Computed values

Hf3GeSe6S2, sheet
functional: DFT-PBE
remark: doubtful: the cell and its end members may not have kept one structure
mixing enthalpy ΔH_mix with respect to Ge2Se3S and Hf2Se3S in the same 2D structure: 32.87 meV atom⁻¹